Calculated properties

LuTa7O19 [P-6c2] was studied in r2SCAN+rVV10, where its rigidity modulus equals 67 GPa and its modulus of elasticity equals 181 GPa.